Calculated properties

## CdCu2GeSe2Te2 in Fmm2, #42, -0.8% uniaxial strain along [100]
PET-OMat-S (machine-learned potential) results
cell volume per atom: 26.5 Å³/atom

## AgCaSb in P-6m2, #187
WC results
density of electronic states g(E) within roughly 0.2 eV on either side of the Fermi level: 0.195 states/eV per atom

## InSc2Se in P63/mmc, #194
LDA results
density of electronic states g(E) within roughly 0.2 eV on either side of the Fermi level: 0.572 states/eV per atom

## In3Pd2 in P-3m1, #164, +2.4% biaxial strain in the (0001) plane, other dimensions held
GGA-PBEsol results
remark: doubtful
strain energy E_s: 15.40 meV per atom

## A15 Mo3Ge in Pm-3n, at 6 GPa
LAK results
calculated band gap: 0.00 eV
lab value: Mo3Ge (A15, Pm-3n) at ambient pressure: band gap 0 eV (a metal, no gap)

## bismuth monotelluride in P63/mmc, #194
HSE06 results
remark: doubtful
density of electronic states g(E) within roughly 0.2 eV on either side of the Fermi level: 0.463 states/eV per atom

## Ga7N2P2As3 in R3m, #160
HSE06 results
calculated band gap: 0.00 eV

## C50H56F4N4S2 in P-1, #2
r2SCAN+D3(BJ) results
remark: doubtful
hole eff. mass (directional harmonic avg.): 4.022 m0